Calculated properties

DFT-PBEsol run on ZrO2:Sc (Pca2₁, 6.25% cation-site substitution, 1.56% of O sites vacant for charge balance), biaxially strained (0%) (001) film, single Zr30Sc2O63 SQS, coherent polarization reversal by exchange of the polar and nonpolar spacer layers (remark: the same calculation in r2SCAN+rVV10 missed its lab check; real films switch at far lower fields) finished: intrinsic coercive field for forward switching, from the steepest slope of the energy path = 8.1 MV/cm, homogeneous-switching coercive field from the path's steepest slope, backward = 6.6 MV/cm
DFT-PBEsol run on titanium-doped HfO2 in the polar Pca2_1 phase, Ti on 18.8% of cation sites, zero stress, single Hf26Ti6O64 SQS cell, homogeneous polarization switching with polar and spacer layers interchanged (remark: the same calculation in r2SCAN+rVV10 missed its lab check; real films switch at far lower fields) finished: intrinsic coercive field for forward switching, from the steepest slope of the energy path = 9.3 MV/cm, homogeneous-switching coercive field from the path's steepest slope, backward = 12.7 MV/cm